Calculations on HfPd2Te6 in R-3 with DFT-LDA (remark: doubtful: the cell and its end members may not have kept one structure) yield an alloy formation enthalpy from the P3̄m1 parent compounds PdTe₂ and HfTe₂ of 137.2 meV/atom.